| Compound | Symmetry | Theory | Index of refraction at 589 nm along a principal axis tilted 32° from b | Refractive index at 589 nm for light polarized at 24° to a | Principal refractive index at 589 nm (axis inclined 26° to c) |
|---|---|---|---|---|---|
| Na2CeNiF8 | P-1 | r2SCAN+U shifted to the HSE06 gap | 1.57 | 1.59 | 1.67 |